First-principles data

| Formula | Space group | Method | Result | measured |
|---|---|---|---|---|
| hexagonal VAuS2 | P6_3/mmc, no. 194 | r²SCAN | mass density 7.55 g/cm3; decomposition energy ΔEd (compound minus competing phases) -22 meV/atom; cohesion energy 4.34 eV per atom | - |
| orthorhombic LiAlO2 (lithium aluminate) | Pna2_1, no. 33 | GGA-PBE | mass density 2.63 g/cm3; decomposition energy ΔEd (compound minus competing phases) -90 meV/atom; cohesion energy 5.54 eV per atom | density = 2.685 g/cm³ (β, orthorhombic) |
| orthorhombic Zn2PtY | Cmcm, no. 63 | r²SCAN | mass density 9.48 g/cm3; decomposition energy ΔEd (compound minus competing phases) 33 meV/atom; cohesion energy 3.97 eV per atom; electronic DOS g(EF) 0.54 per eV per atom | - |
| tetragonal AuK3O2 | P4_2/mnm, no. 136 | GGA-PBE | mass density 4.08 g/cm3; decomposition energy ΔEd (compound minus competing phases) 7 meV/atom; cohesion energy 3.03 eV per atom | - |
| hexagonal BaCa(CO3)2 (barium calcium carbonate) | P-6c2, no. 188 | r²SCAN | mass density 3.44 g/cm3; cohesion energy 6.06 eV per atom | BaCa(CO3)2 (barytocalcite, P21/m): density = 3.71 g/cm³ |
| tetragonal BiSc2 | P4/nmm, no. 129 | r²SCAN | mass density 6.73 g/cm3; decomposition energy ΔEd (compound minus competing phases) -28 meV/atom; cohesion energy 4.11 eV per atom; electronic DOS g(EF) 0.64 per eV per atom | - |
| trigonal AlLiCs2F6 | P-3m1, no. 164 | GGA-PBE | mass density 3.88 g/cm3; decomposition energy ΔEd (compound minus competing phases) -11 meV/atom; cohesion energy 4.52 eV per atom | - |
| Ta3Ru2Rh | Pmma | r²SCAN | mass density 14.88 g/cm3; decomposition energy ΔEd (compound minus competing phases) 75 meV/atom; cohesion energy 7.37 eV per atom; electronic DOS g(EF) 0.84 per eV per atom | - |
| Hg2SO4 | P2/c | GGA-PBE | mass density 6.37 g/cm3; decomposition energy ΔEd (compound minus competing phases) -94 meV/atom; cohesion energy 3.21 eV per atom | - |
| tetragonal ordered Sn0.5Si0.5O2 | I4_1/amd, no. 141 | GGA-PBE | mass density 5.31 g/cm3; decomposition energy ΔEd (compound minus competing phases) 173 meV/atom; cohesion energy 5.40 eV per atom | - |
| orthorhombic BeCs2SiS4 | Imm2, no. 44 | GGA-PBE | mass density 2.98 g/cm3; decomposition energy ΔEd (compound minus competing phases) 6 meV/atom; cohesion energy 3.90 eV per atom | - |
| Li2ZrF6 | P42/mnm | r²SCAN | mass density 3.51 g/cm3; decomposition energy ΔEd (compound minus competing phases) 27 meV/atom; cohesion energy 5.23 eV per atom | - |
| monoclinic Fe2KO4 | C2/m, no. 12 | r²SCAN+U | mass density 3.70 g/cm3; decomposition energy ΔEd (compound minus competing phases) 67 meV/atom | - |
| AlSeCl7 | P1 | r²SCAN+rVV10 | mass density 2.47 g/cm3; decomposition energy ΔEd (compound minus competing phases) -4 meV/atom; cohesion energy 2.86 eV per atom | - |
| ZnMnO2 | Cm | r²SCAN+U | mass density 5.03 g/cm3; decomposition energy ΔEd (compound minus competing phases) 14 meV/atom | - |
| tetragonal MnLaPO | P4/nmm, no. 129 | r²SCAN+rVV10 | mass density 5.57 g/cm3; decomposition energy ΔEd (compound minus competing phases) -150 meV/atom; cohesion energy 5.78 eV per atom | - |